First-principles data

- α-quartz silicon dioxide (No. 154), N–F complex (N_O–F_i), charge -1, spin 1/2, about C1 symmetry, nucleus: O with 2 Si at 1.60 to 1.63 Å, 2.74 Å from the atom with the most spin: PBEsol on HSE06 geometries isotropic ¹⁷O hyperfine constant A_iso 0.57 MHz, ¹⁷O dipolar hyperfine coupling T (A∥ = a_iso + 2T) -1.81 MHz, ¹⁷O quadrupole coupling constant -4.97 MHz, spin density integrated over the atom's Voronoi cell 0.010 electrons
- monoclinic gallia, Cu incorporated on the Ga sublattice, charge -1, spin 1/2, on the Ga site with 6 O at a mean 2.00 Å, about C1 symmetry, nucleus: O with 3 Ga at 1.85 to 2.07 Å and 1 Cu at 1.99 Å, 1.99 Å from the atom with the most spin: PBEsol on HSE06 geometries isotropic ¹⁷O hyperfine constant A_iso -42.5 MHz, ¹⁷O dipolar hyperfine coupling T (A∥ = a_iso + 2T) -16.8 MHz, ¹⁷O quadrupole coupling constant -2.21 MHz, spin density integrated over the atom's Voronoi cell 0.102 electrons